Computed values

CsNa2Sb (Fm-3m) was studied in DFT (PBEsol), where its bulk modulus B_0 equals 19 GPa.

Within DFT (PBEsol), Hf2N2Se (P63/mmc) is found to have a bulk modulus B_0 of 173 GPa.

Ge3Si7 (R3m) was studied in DFT (PBEsol), where its bulk modulus B_0 equals 86 GPa.

Within DFT (LDA), CsRbK2ZnP2 (R3m) is found to have a bulk modulus B_0 of 19 GPa.

Mg2PbSnTe4 (P2/m) was studied in DFT (PBEsol), where its bulk modulus B_0 equals 48 GPa.

Within GFN1-xTB (tight binding), WMo2S2Se4 (Cm) is found to have a bulk modulus B_0 of 52 GPa.

Au2HgGeS2Te2 (C2) was studied in DFT (PBEsol), where its bulk modulus B_0 equals 25 GPa.

Nb2PdPt5 (C222) was studied in PET-MAD-S 1.6 (machine-learned potential), where its bulk modulus B_0 equals 209 GPa.